Calculated properties

* double perovskite Sr₂LuBiO₆: DFT-r2SCAN minimum coincidence cell area A_min on Ge(001) (misfit ≤ 2%) 241 Å², misfit strain for the best simple lattice match to Ge(001) 3.9 %